r2SCAN gives Ti3TaCo4Al4 (Pmm2) (remark: doubtful: it includes the strain energy of another functional's geometry) a formation energy of -0.21 eV per atom.